First-principles data

Calculations on Ag3CdIn (10-3) [#11] with r2SCAN yield a specific surface energy of 0.65 J/m2.
With r2SCAN, we obtain for the (100) surface of EuGd2BeO5 [P21/c] a specific surface energy of 1.12 J/m2.
With r²SCAN+rVV10, we obtain for ordered Hf0.875Ti0.125O2 (010) [#1] (remark: may be polar) a specific surface energy of 1.71 J/m2.
With r2SCAN, we obtain for NY2 (10-17) [#166] a specific surface energy of 1.13 J/m2.
With r2SCAN, we obtain for Ga3IrSr (110) [#63] a specific surface energy of 0.81 J/m2.
Calculations on the (101) surface of AgGaSnSe4 [I-4] with r²SCAN+rVV10 yield a specific surface energy of 0.51 J/m2.
With r²SCAN+rVV10, we obtain for S2Sc3Se2 (31-1) [#12] a specific surface energy of 0.65 J/m2.
Calculations on Co5GaMn6 (11-20) [#156] with r2SCAN yield a specific surface energy of 2.16 J/m2.